Ac1 Al1 O3 (space group Pm$\bar{3}$m, no. 221) by DD-r²SCANH with spin-orbit coupling → minimum direct energy gap less the fundamental gap with the dielectric-dependent hybrid DD-r²SCANH 0.00 eV
Sr3AlO4F (space group I4/mcm) by DD-r²SCANH with spin-orbit coupling → minimum direct energy gap less the fundamental gap with the dielectric-dependent hybrid DD-r²SCANH 0.38 eV
C1 F1 Mg1 O3 Rb1 (space group P$\bar{6}$2m, no. 189) by DD-r²SCANH with spin-orbit coupling → minimum direct energy gap less the fundamental gap with the dielectric-dependent hybrid DD-r²SCANH 0.02 eV
Ca2 O8 Sn3 (space group C2/m, no. 12) by DD-r²SCANH with spin-orbit coupling → minimum direct energy gap less the fundamental gap with the dielectric-dependent hybrid DD-r²SCANH 0.28 eV
sulvanite Cu$_3$TaS$_4$ by DD-r²SCANH with spin-orbit coupling → minimum direct energy gap less the fundamental gap with the dielectric-dependent hybrid DD-r²SCANH 0.53 eV
α-GaGeTe by DD-r²SCANH with spin-orbit coupling → minimum direct energy gap less the fundamental gap with the dielectric-dependent hybrid DD-r²SCANH 0.00 eV
Ga2 Hg1 Te4 (space group I$\bar{4}$2m, no. 121) by DD-r²SCANH with spin-orbit coupling → minimum direct energy gap less the fundamental gap with the dielectric-dependent hybrid DD-r²SCANH 0.00 eV
cubic Bi$_2$Sn$_2$O$_7$ by DD-r²SCANH with spin-orbit coupling → minimum direct energy gap less the fundamental gap with the dielectric-dependent hybrid DD-r²SCANH 0.31 eV